optB88-vdW//rev-vdW-DF2 predicts that CH$_{2}$ on Ir(111) with 2.9 preadsorbed CH$_{2}$CHCH$_{2}$ per nm² (slab area 1.03 × 10⁻¹⁴ cm² per cell) (remark: the same calculation in rev-vdW-DF2 missed its lab check on clean surfaces) has a formation energy w.r.t. CH$_{4}$(g) + H$_{2}$(g) of 0.72 eV. rev-vdW-DF2 predicts that Al(CH3CH(CH2)CH3)Cl adsorbed on Al-terminated D023-ZrAl3(110) (remark: this method missed its lab check) has a reaction energy to form it from solid aluminum and gaseous CH$_{4}$, HCl and H$_{2}$ of 0.11 eV. optB88-vdW//rev-vdW-DF2 predicts that CH$_{3}$O on Ru(10$\bar{1}$5) precovered with 1.8 ethylbenzene molecules per nm² (1.69 nm² cell, PhEt: ethylbenzene) (remark: the same calculation in rev-vdW-DF2 missed its lab check on clean surfaces) has a formation energy taking CH$_{4}$(g), H$_{2}$O(g) and H$_{2}$(g) as reference states of -0.03 eV. rev-vdW-DF2 predicts that CH$_{2}$CCH adsorbed on the (100) facet of NiAl with Al as the terminating layer (remark: this method missed its lab check) has a formation energy w.r.t. CH$_{4}$(g) + H$_{2}$(g) of 2.22 eV. rev-vdW-DF2 gives CH3CH2C adsorbed on Si-terminated HfSi(210) (axes b < c < a) (remark: this method missed its lab check) a formation energy w.r.t. CH$_{4}$(g) + H$_{2}$(g) of 2.14 eV. optB88-vdW//rev-vdW-DF2 predicts that CH$_{2}$CHCC adsorbed on the (10$\bar{1}$1) facet of Ni$_{2}$Al$_{3}$ with Al as the terminating layer (remark: the same calculation in rev-vdW-DF2 missed its lab check) has a formation energy w.r.t. CH$_{4}$(g) + H$_{2}$(g) of 3.97 eV. HSE06 hybrid DFT gives a C vacancy near the SiO$_{2}$ interface on both polar faces of 4H-SiC (model 3) (5.8 Å into the 4H-SiC from interface 2, the C face, (000-1), of 4H-SiC against SiO2, at a site bonded to 4 Si, Fermi level at the VBM of 4H-SiC, against graphite) (remark: one site in one model; not checked against measurements) a defect formation energy E$_{f}$ for q = +2 of 1.64 eV, a defect formation energy E$_{f}$ for q = +1 of 3.11 eV, a defect formation energy E$_{f}$ for q = 0 of 4.68 eV, a defect formation energy E$_{f}$ for q = -1 of 7.51 eV and a defect formation energy E$_{f}$ for q = -2 of 10.26 eV. RPBE on r2SCAN geometries gives a neutral missing Al atom (V$_\text{Al}$) in cubic AlSc in Pm$\bar{3}$m (remark: not checked against measurements) a defect formation energy with the Al chemical potential set to bulk Al of 1.24 eV. rev-vdW-DF2 predicts that CH$_{3}$CNH on the (111) surface of platinum (remark: this method missed its lab check) has a formation energy taking CH$_{4}$(g), NH$_{3}$(g) and H$_{2}$(g) as reference states of 1.29 eV. rev-vdW-DF2 predicts that H/NbSi$_{2}$(10$\bar{1}$2) (adatom, Si-terminated surface, preadsorbed O at 13.7 nm⁻²) (slab area 1.53 × 10⁻¹⁴ cm² per cell) (remark: this method missed its lab check on clean surfaces; the surface itself rearranges; the layer rearranges into a lower form than its reference; may include a further rebuilding of the surface) has a formation energy relative to H$_{2}$(g) of -0.36 eV and a change in adsorption energy relative to the clean surface (positive = weaker binding) of 0.09 eV. rev-vdW-DF2 gives Hf(NH$_{2}$)F$_{3}$ on the Hf/N-terminated (100) surface of HfN (remark: this method missed its lab check) a reaction energy to form it from solid hafnium and gaseous HF, NH$_{3}$ and H$_{2}$ of -8.89 eV. rev-vdW-DF2 predicts that SiH3 adsorbed on Si-terminated MnP-type RhSi(011) (axes b < a < c) precovered with 4.4 CH2CHCH2 per nm² (slab area 1.58 × 10⁻¹⁴ cm² per cell) (remark: this method missed its lab check on clean surfaces) has a formation energy w.r.t. SiH$_{4}$(g) + H$_{2}$(g) of -0.77 eV. optB88-vdW//rev-vdW-DF2 gives Rh(C2H4)2Cp adsorbed on Rh(100) (remark: the same calculation in rev-vdW-DF2 missed its lab check; an adsorbate's ring lies on the surface, and has nearly left its metal; some starts fell apart, so it may be short-lived) a formation energy (against Rh(C2H4)2Cp(g)) of -3.25 eV and a reaction energy of formation from solid rhodium, gaseous CH$_{4}$ and gaseous H$_{2}$ of 7.11 eV. HSE06 hybrid DFT gives O interstitial near the amorphous Al$_{2}$O$_{3}$/amorphous SiO$_{2}$ interface (a-SiO$_{2}$, 0.1 Å from interface 2, bonding 1 Al + 1 O (charge +1) / 3 Al (charge -2), E$_{F}$ = E$_{v}$ of a-Al$_{2}$O$_{3}$, vs. the O$_{2}$ molecule) (remark: one site in one model; not checked against measurements) a defect formation energy E$_{f}$ for q = 0 of 0.83 eV, a defect formation energy E$_{f}$ for q = -1 of 2.76 eV and a defect formation energy E$_{f}$ for q = -2 of 4.00 eV. HISS predicts that interstitial C near the interface of Al2O3 on 4H-SiC(0001) (4.4 Å into the amorphous Al2O3 from interface 2, the C face, (000-1), of 4H-SiC against Al2O3, bonded to 1 Al + 2 O at charge +2, bonded to 3 Al + 1 O at charge -2, Fermi level at the VBM of 4H-SiC, against graphite) (remark: one site in one model; includes a wider rearrangement of the stack; the defect moves or rebonds away from this site; not checked against measurements) has a defect formation energy E$_{f}$ for q = -2 of 9.24 eV. HSE06 hybrid DFT predicts that interstitial H near the interface of Al2O3 on In-terminated InP(001) (6.1 Å into the InP from interface 2, the lower cation-terminated (001) face of InP against Al2O3, bonded to 1 P at charge +1, bonded to 1 In at charge -1, Fermi level at the VBM of InP, against H2 molecules) (remark: one site in one model; not checked against measurements) has a defect formation energy E$_{f}$ for q = +1 of 0.09 eV and a defect formation energy E$_{f}$ for q = 0 of 1.61 eV. optB88-vdW//rev-vdW-DF2 gives adsorbed cyclo[CH$_{2}$CH$_{2}$CH$_{2}$CH$_{2}$CH$_{2}$CH$_{2}$CH$_{2}$CH] on η2-phase CuAl(001) with Al/Cu termination (lattice axes ordered b < c < a) (remark: the same calculation in rev-vdW-DF2 missed its lab check) a formation energy w.r.t. CH$_{4}$(g) + H$_{2}$(g) of 4.95 eV. HSE06 hybrid DFT predicts that substitutional N on the O site in amorphous Ga-Zn-O (Ga:Zn = 1:1) (for E$_{F}$ at the conduction band minimum and ½N$_{2}$ and ½O$_{2}$ reservoirs, at the oxygen site formerly bound to gallium at 1.85 and 1.89 Å and zinc at 1.97 Å) (remark: a learned potential made the glass; not checked against measurements, and a related check on crystals missed; one site in one model) has an E^f (q = +1) of 6.35 eV. RPBE//rev-vdW-DF2 gives atomic Si adsorbed on Si-terminated tetragonal WSi2(112) precovered with 4.8 Cl per nm² (slab area 1.24 × 10⁻¹⁴ cm² per cell) (remark: the same calculation in rev-vdW-DF2 missed its lab check on clean surfaces) a formation energy w.r.t. SiH$_{4}$(g) + H$_{2}$(g) of 0.09 eV and a change in adsorption energy relative to the clean surface (positive = weaker binding) of 0.04 eV. HISS predicts that interstitial O in amorphous Ga-Zn oxide (Ga:Zn = 1:2) (at a site where it rests at charge 0 as a peroxide ion, with O bonded to Ga at 1.94 Å, Ga at 1.94 Å, and O bonded to Zn at 2.05 Å, Zn at 2.06 Å, Fermi level at the conduction band minimum, against ½O2) (remark: a learned potential made the glass; not checked against measurements, and a related check on crystals missed; a single hole may be bound too weakly; one site in one model) has an E^f (q = -1) of -0.55 eV. HSE06 hybrid DFT predicts that a near-interfacial V_Si center in a Si$_{3}$N$_{4}$-on-Si(111) stack (Si side of interface 1, depth 4.6 Å, site with 4 Si neighbors, E$_{F}$ = E$_{VBM}$ of Si, Si reference) (remark: one site in one model; a nearby site is lower; a lower state of another sort isn't counted; not checked against measurements) has a defect formation energy E$_{f}$ for q = +2 of 4.10 eV, a defect formation energy E$_{f}$ for q = +1 of 3.78 eV, a defect formation energy E$_{f}$ for q = 0 of 3.79 eV and a defect formation energy E$_{f}$ for q = -1 of 4.59 eV. HSE06 (relaxed in HSE06) predicts that amorphous indium zinc oxide (In:Zn = 2:1 in atomic ratio) with interstitial oxygen (at a site where it rests at charge 0 as a peroxide ion, with O bonded to In at 2.16 Å, In at 2.36 Å, In at 2.43 Å, In at 2.57 Å, and O bonded to In at 2.20 Å, In at 2.31 Å, Fermi level at the conduction band minimum, against ½O2) (remark: a learned potential made the glass; not checked against measurements, and a related check on crystals missed; one site in one model; a lower form of another sort isn't counted) has an E^f (q = -1) of 0.77 eV. HSE06 hybrid DFT predicts that Si on Al's site near the interface of Al2O3 on Si(001) (7.1 Å into the amorphous Al2O3 from interface 2, the lower (001) face of Si against Al2O3, at a site bonded to 5 O, Fermi level at the VBM of Si, against Si and fcc Al) (remark: one site in one model; includes a wider rearrangement of the stack; not converged with the cell's size; a hybrid's energy for a metal is a doubtful reference; not checked against measurements) has a defect formation energy E$_{f}$ for q = +1 of 0.76 eV. HISS predicts that a vacant oxygen site near the boundary between (001)-oriented SnO and its amorphous Al$_{2}$O$_{3}$ overlayer (2.8 Å into the SnO from interface 2, at a site bonded to 4 Sn, Fermi level at the VBM of SnO, against O2 molecules) (remark: one site in one model; not checked against measurements) has a defect formation energy E$_{f}$ for q = +1 of 4.30 eV and a defect formation energy E$_{f}$ for q = 0 of 4.32 eV. HSE06 hybrid DFT gives oxygen vacancy in amorphous aluminum–tin–zinc oxide (Al:Sn:Zn atomic ratio 1:2:4) (averaged over sites, E$_{F}$ = CBM, ½O$_{2}$ reference) (remark: a learned potential made the glass; not checked against measurements) an E^f (q = +2) of 3.84 eV and an E^f (q = 0) of 3.27 eV. RPBE//rev-vdW-DF2 gives CH$_{3}$N(CH$_{3}$)CH$_{2}$CH$_{2}$N on the Co/Si-terminated (110) surface of CoSi$_{2}$ (remark: the same calculation in rev-vdW-DF2 missed its lab check) a formation energy taking CH$_{4}$(g), NH$_{3}$(g) and H$_{2}$(g) as reference states of 4.55 eV. r2SCAN meta-GGA predicts that Cl_O in amorphous In-Ga-Zn-O (In:Ga:Zn = 5:1:6) (for E$_{F}$ at the conduction band minimum and ½Cl$_{2}$ and ½O$_{2}$ reservoirs, at the oxygen site formerly bound to indium at 2.14, 2.20 and 2.21 Å) (remark: a learned potential made the glass; not checked against measurements; one site in one model; includes a lasting rearrangement of the glass) has an E^f (q = +1) of 0.59 eV. rev-vdW-DF2 gives COOH on the Si/Ti-terminated (0001) surface of Ti$_{5}$Si$_{3}$ (remark: this method missed its lab check; the program warned about an electronic state) a formation energy taking H$_{2}$O(g), CH$_{4}$(g) and H$_{2}$(g) as reference states of -0.01 eV. optB88-vdW//rev-vdW-DF2 predicts that SiH2CH3 adsorbed on Si-terminated tetragonal MoSi2(112) precovered with 1.8 C6H6 per nm² (1.65 nm² cell) (remark: the same calculation in rev-vdW-DF2 missed its lab check on clean surfaces) has a formation energy taking CH$_{4}$(g), SiH$_{4}$(g) and H$_{2}$(g) as reference states of -0.53 eV. HSE06 hybrid DFT gives V_N defect in the interface region of Al$_{2}$O$_{3}$ on Al$_{0.25}$Ga$_{0.75}$N(0001) (6.1 Å into the Al0.25Ga0.75N from interface 2, the N face, (000-1), of Al0.25Ga0.75N against Al2O3, at a site bonded to 4 Ga, Fermi level at the VBM of Al0.25Ga0.75N, against N2 molecules) (remark: one site in one model; not converged with the cell's size; not checked against measurements) a defect formation energy E$_{f}$ for q = +3 of -1.24 eV. optB88-vdW//rev-vdW-DF2 gives AlH(acac) adsorbed on Al/Cu-terminated θ-CuAl2(101) (acac: acetylacetonate) (remark: the same calculation in rev-vdW-DF2 missed its lab check) a reaction energy to form it from solid aluminum and gaseous CH$_{4}$, H$_{2}$O and H$_{2}$ of 2.20 eV. r2SCAN meta-GGA predicts that interstitial molecular O$_{2}$ in amorphous indium zinc oxide (In:Zn = 1:1) (at a site beside a void where it rests at charge 0 as a triplet O2 molecule, with O bonded to no metal, and O bonded to In at 2.41 Å, In at 2.62 Å, Fermi level at the conduction band minimum, against O2 gas) (remark: a learned potential made the glass; not checked against measurements, and a related check on crystals missed; without dispersion; one site in one model; in a larger cell the conduction band may take its electrons) has an E^f (q = -2) of 0.43 eV.